With r2SCAN, we obtain for B at the [0001]-tilt Σ7 (21-30) symmetric grain boundary in hcp Ru (1.64 solute atoms per nm²) (remark: this method missed its lab check) a minimum segregation energy over all sites, relative to the most stable bulk Ru site (negative if bound) of -1.95 eV.